| crystal | space group | functional | lowest q = 0 optical phonon frequency ν_opt (minus sign if imaginary) [cm^-1] |
|---|---|---|---|
| Mn2Fe2Co | Cm | MACE-MPA-0 (machine-learned potential) | 106.7 |
| Ti₂RuAl | P4/mmm, no. 123 | MACE-MPA-0 (machine-learned potential) | 121.7 |